DFT results

At the r2SCAN+U level, La2FePdO6 (space group C2/m) shows a net magnetic moment of 0.40 μB/atom. According to DFT-r2SCAN, ZnSr2Te2F2 (space group P-4m2) has a hole mass (in the ab plane) of 0.58 m_e. At the DFT-r2SCAN level, the lithium lanthanum zirconium nitride LiLaZr2N4 (space group Cmcm) shows a field gradient Vzz (Li) of -0.027 ×10²¹ V/m², a field gradient's asymmetry (Li) of 0.45, a quadrupole coupling size (Li) of 0.026 MHz, a highest NQR line (Li) of 0.013 MHz, a field gradient Vzz (La) of 7.93 ×10²¹ V/m² and a field gradient's asymmetry (La) of 0.94. According to r2SCAN+rVV10, ordered Ba2.5Sr0.5As2 (space group Immm) has a plasma frequency of 0.26 eV, a rms Fermi velocity of 2.44 ×10⁵ m/s, a lowest plasma frequency of 0.18 eV and a highest plasma frequency of 0.34 eV. At the DFT-r2SCAN level, the scandium rhodium boride Sc2Rh6B (space group Fm-3m) shows a shear modulus of 101 GPa, a Young's modulus of 261 GPa, a Poisson ratio of 0.30, a density of 9.44 g/cm³, a hydrostatic bulk modulus of 214 GPa and a universal anisotropy index of 0.09. At the r2SCAN+U level, CuKPO4 (space group P21) shows an energy above hull of 9 meV/atom and a density of 3.32 g/cm³. According to r2SCAN with spin–orbit coupling, Co2MoAl intermetallic (space group P4/mmm) has an orbital moments (spins along c, Co) of 0.053 μB and an orbital moments (spins along a, Co) of 0.048 μB. According to DFT-HSE06, MgCrP2O7 (space group P-1) has a calculated least direct gap of 4.48 eV. According to r2SCAN+rVV10, C6H4Cl2N2Ni (space group Pnma) has a largest spin moment within a sphere of 1.57 μB, a mean spin splitting in the top 1 eV of filled states of 0.001 eV, a mean spin splitting in the bottom 1 eV of empty states of 0.001 eV and a best other order less best altermagnet of 0.1 meV per magnetic atom. According to DFT-r2SCAN, SrB4O6F2 (space group P-1) has an elastic constant (C45) of 0.0 GPa, an elastic constant (C46) of 0.6 GPa and an elastic constant (C56) of -1.5 GPa. At the DFT-r2SCAN level, BaNi6Ga4 intermetallic (space group P-6m2) shows a mean Bader charge (Ba) of 1.11 e, a mean Bader charge (Ni) of -0.23 e and a mean Bader charge (Ga) of 0.07 e. According to DFT-HSE06, ordered CdTe0.5S0.5 (space group I-42d) has a calculated band gap of 1.64 eV. At the DFT-HSE06 level, LiH2At (space group Cmcm) shows a calculated band gap of 5.13 eV. According to DFT-r2SCAN, the calcium nickel phosphide CaNi3P2 (space group C2/m) (remark: metallic, and in good metals electrons carry most of the heat) has a bulk over shear modulus of 1.82, a longitudinal sound speed of 6.37 km/s, a transverse sound speed of 3.59 km/s, a mean sound speed of 3.99 km/s, a Debye temperature of 497 K and a minimum lattice thermal conductivity of 1.3 W/(m K). According to DFT-r2SCAN, L12 PdCu3 (space group Pm-3m) has a reflectance (450 nm) of 54 %, a reflectance (550 nm) of 63 %, a reflectance (633 nm) of 67 % and a reflectance (650 nm) of 67 %. At the DFT-r2SCAN level, Rh4In3Sn intermetallic (space group I4/mmm) shows an electrons per atom (filled shells, Sn 5s) of 1.2, a band centre from the Fermi level (filled shells, Sn 5s) of -8.94 eV, an electrons per atom (filled shells, Sn 5p) of 2.5 and a band centre from the Fermi level (filled shells, Sn 5p) of -4.66 eV.